formula & space group & functional & remark & energy of mixing from TaCo3 and TaGa3 in the I4/mmm structure [meV/atom] \\
\hline
orthorhombic TaGa2Co & F222, No. 22 & MACE-MPA-0 (machine-learned potential) & doubtful: the cell and its end members may not have kept one structure & 56.26 \\